Calculated properties

According to PBE, the (11-20) facet of calcium aluminum silicide CaAl2Si2 in #164 (slab thickness = 6.2 Å) has a work function φ of 3.9 eV.
According to r2SCAN, the (110) facet of Ag-Pd-Al compound AgPdAl2 in #225 (slab thickness = 4.4 Å) has a work function φ of 4.6 eV.
At the PBEsol level, the (11-20) facet of TaSiC2 in #156 (slab thickness = 6.4 Å) shows a work function φ of 4.2 eV.
According to RPBE, the (100) facet of copper magnesium sulfide CuMgS2 in #12 (slab thickness = 10.0 Å) has a work function φ of 5.1 eV.
According to PBE, the (100) facet of calcium beryllium germanide CaBe2Ge2 in #129 (slab thickness = 6.0 Å) has a work function φ of 4.2 eV.
According to r2SCAN+rVV10, the (0001) facet of Ti-Pb compound Ti3Pb in #194 (slab thickness = 9.5 Å) has a work function φ of 4.3 eV.
At the PBE level, the (010) surface of C54 TiSi2 in Fddd (4.1 Å film) shows a work function φ of 4.6 eV. Experiment gives TiSi2 (Fddd) a work function of 3.95 eV.
According to WC, a two-dimensional (2D) nanosheet of Fe2AsCl (remark: doubtful) has a work function φ of 5.4 eV.